Computed values

When C6 N6 O3 (#4) is calculated with r2SCAN+rVV10, the average C Bader charge is 0.97 e, the average O Bader charge is -0.48 e and the average N Bader charge is -0.73 e.